According to PBE0-D3(BJ)//ωB97X-D3(BJ), the gas-phase ligand exchange AlCl3 + AlI3 → AlCl2I + AlClI2 (remark: not checked against measurements) has a ΔrH(298 K) of 2.3 kJ mol⁻¹.

According to CCSD(T)//PBE0-D3(BJ), the gas-phase reaction TiCl3(NHMe) → TiHCl3 + HN=CH2 (remark: not checked against measurements) has a ΔH_rxn at 298 K of 237.6 kJ mol⁻¹.

According to rev-vdW-DF2//PBE0-D3(BJ), the gas-phase reaction CHCCHCCF2 → CHCCHCCF + F (remark: not checked against measurements) has a ΔrH(298 K) of 477.8 kJ mol⁻¹.

According to ωB97M-V//ωB97X-D3(BJ), the metathesis reaction WCl5 + Zn(C2H5)2 → W(C2H5)Cl4 + Zn(C2H5)Cl in the gas phase (remark: not checked against measurements; strong spin-orbit coupling is left out) has a ΔrH(298 K) of -89.1 kJ mol⁻¹, a ΔGr at 1 bar and 100 °C of -89.7 kJ mol⁻¹, a ΔGr at 1 bar and 200 °C of -90.3 kJ mol⁻¹, a ΔGr at 1 bar and 300 °C of -91.0 kJ mol⁻¹ and a ΔGr at 1 bar and 400 °C of -91.8 kJ mol⁻¹.

At the ωB97M(2)//PBE0-D3(BJ) level, the gas-phase reaction Rh(hfac)(CO)2 + NH3 → Rh(NH2)(CO)2 + Hhfac (hfac: hexafluoroacetylacetonato) (remark: not checked against measurements) shows a ΔH_rxn at 298 K of 175.4 kJ mol⁻¹.

According to PW6B95-D3(BJ)//ωB97X-D3(BJ), the metathesis reaction InCl3 + SiH2Cl2 → InHCl2 + SiHCl3 in the gas phase (remark: not checked against measurements) has a ΔrH(298 K) of -4.8 kJ mol⁻¹.

At the PBE0-D3(BJ)//ωB97X-D3(BJ) level, the abstraction Zn(CH3)2(g) + H(g) → Zn(CH2)(CH3)(g) + H2(g) shows a ΔrH(298 K) of -7.6 kJ mol⁻¹.

At the PW6B95-D3(BJ)//ωB97X-D3(BJ) (ωB97X-V for some structures) level, the gas-phase oxidative addition Ru(PhEt) + SiH2Cl2 → Ru(SiH2Cl)(PhEt)Cl (PhEt: ethylbenzene) (remark: the same calculation in ωB97M-V missed its lab check on transition metals' reaction enthalpies) shows a ΔrH(298 K) of -210.7 kJ mol⁻¹.

At the CCSD(T)//PBE0-D3(BJ) level, the gas-phase reaction CH3CH(CH3)NCHCHO → CH3CHNCHCHO + CH3 shows a ΔrH(298 K) of 297.7 kJ mol⁻¹.

According to ωB97M-V//ωB97X-D3(BJ), the gas-phase reaction Si(CH3)2(N(CH3)2)2 + Si(NH2)4 → Si(CH3)2(NH2)(N(CH3)2) + Si(NH2)3(N(CH3)2) (second reactant: a molecular model of an amino group; surface modeled: silicon nitride) (remark: not checked against measurements) has a ΔrH(298 K) of 5.7 kJ mol⁻¹, a ΔGr at 1 bar and 100 °C of -2.4 kJ mol⁻¹, a ΔGr at 1 bar and 200 °C of -4.8 kJ mol⁻¹, a ΔGr at 1 bar and 300 °C of -7.3 kJ mol⁻¹ and a ΔGr at 1 bar and 400 °C of -9.8 kJ mol⁻¹.

According to CCSD(T)//PBE0-D3(BJ), the gas-phase reaction TiCl3(NHtBu) → TiCl3(NH2) + Me2C=CH2 (remark: not checked against measurements) has a ΔH_rxn at 298 K of 89.9 kJ mol⁻¹.

According to CCSD(T)//PBE0-D3(BJ), the gas-phase reaction Cu(Me-amd) + H2O → Cu(OH) + HMe-amd (Me-amd: N,N'-dimethylacetamidinato) (remark: not checked against measurements; a large T1 diagnostic) has a ΔH_rxn at 298 K of 60.2 kJ mol⁻¹.

According to ωB97M(2)//PBE0-D3(BJ), the gas-phase reaction Al(dmap)3 + H2O → Al(OH)(dmap)2 + Hdmap (dmap: 1-dimethylamino-2-propoxo) (remark: not checked against measurements) has a ΔH_rxn at 298 K of -5.3 kJ mol⁻¹.

According to ωB97M-V//ωB97X-D3(BJ), the metathesis reaction SiH2Cl2 + AlCl3 → SiHCl3 + AlHCl2 in the gas phase (remark: not checked against measurements) has a ΔrH(298 K) of 49.5 kJ mol⁻¹, a ΔGr at 1 bar and 100 °C of 48.5 kJ mol⁻¹, a ΔGr at 1 bar and 200 °C of 48.1 kJ mol⁻¹, a ΔGr at 1 bar and 300 °C of 47.6 kJ mol⁻¹ and a ΔGr at 1 bar and 400 °C of 47.0 kJ mol⁻¹.

At the ωB97M-V//ωB97X-D3(BJ) level, the metathesis reaction GeCl4 + SiH(CH3)3 → GeHCl3 + SiCl(CH3)3 in the gas phase (remark: not checked against measurements) shows a ΔrH(298 K) of -57.0 kJ mol⁻¹, a ΔGr at 1 bar and 100 °C of -61.7 kJ mol⁻¹, a ΔGr at 1 bar and 200 °C of -63.1 kJ mol⁻¹, a ΔGr at 1 bar and 300 °C of -64.5 kJ mol⁻¹ and a ΔGr at 1 bar and 400 °C of -65.9 kJ mol⁻¹.

At the CCSD(T)//ωB97X-D3(BJ) level, the homogeneous gas-phase protolytic reaction between Ga(C2H5)3 and HCl producing Ga(C2H5)2Cl and C2H6 shows a ΔrH(298 K) of -154.1 kJ mol⁻¹.

At the rev-vdW-DF2//PBE0-D3(BJ) level, the gas-phase reaction HfCl3 → HfCl2 + Cl (remark: not checked against measurements) shows a ΔrH(298 K) of 502.2 kJ mol⁻¹.

According to PW6B95-D3(BJ)//ωB97X-D3(BJ), the gas-phase oxidative addition Pt(CH3)2 + NH3 → PtH(CH3)2(NH2) (remark: the same calculation in ωB97M-V missed its lab check on transition metals' reaction enthalpies; a species has a lower, rearranged form) has a ΔrH(298 K) of 27.3 kJ mol⁻¹.

At the r2SCAN-D4//PBE0-D3(BJ) level, the gas-phase reaction RuCl3 + SiH4 → RuHCl2 + SiH3Cl (remark: not checked against measurements) shows a ΔH_rxn at 298 K of -46.6 kJ mol⁻¹.

According to CCSD(T)//ωB97X-D3(BJ), MoI4 + N2O → MoOI4 + N2 (O transfer, gas phase) (remark: the same calculation in ωB97M-V missed its lab check on transition metals' reaction enthalpies) has a ΔrH(298 K) of -277.9 kJ mol⁻¹.

At the CCSD(T)//ωB97X-D3(BJ) level, the homogeneous gas-phase protolytic reaction between WOCl4 and H2O2 producing WO(OOH)Cl3 and HCl (remark: the same calculation in ωB97M-V missed its lab check on transition metals' reaction enthalpies) shows a ΔrH(298 K) of -20.2 kJ mol⁻¹.

At the ωB97M(2)//PBE0-D3(BJ) level, the gas-phase reaction ZrCl4 + H2S → ZrCl3(SH) + HCl (remark: not checked against measurements) shows a ΔH_rxn at 298 K of 65.0 kJ mol⁻¹.

At the ωB97M(2)//PBE0-D3(BJ) level, the gas-phase reaction ZnF2 + H2S → ZnF(SH) + HF (remark: not checked against measurements) shows a ΔH_rxn at 298 K of -33.1 kJ mol⁻¹.

At the ωB97M-V//PBE0-D3(BJ) level, the gas-phase reaction Pb(OEt)4 → PbH(OEt)3 + MeCHO (remark: not checked against measurements) shows a ΔH_rxn at 298 K of 41.0 kJ mol⁻¹, a reaction free energy at 298 K and 1 bar of -12 kJ mol⁻¹, a reaction free energy at 500 K and 1 bar of -52 kJ mol⁻¹ and a reaction free energy at 700 K and 1 bar of -91 kJ mol⁻¹.